We ran PBE+D3(BJ) on NbMoS2Se2 [P-6m2] (-1.5% biaxial strain in the (0001) plane) and found that its volume is 18.6 Å³/atom.
We ran GW (G0W0@PBE) on K2PtC2 [P-3m1] (+3% uniaxial strain along [11-20]) and found that its calculated band gap is 1.53 eV.